DFT results

Ge1 N1 O2 Sc1 [Imma]
functional: PBEsol
lowest optical phonon at the zone centre (negative if imaginary): -228.6 cm⁻¹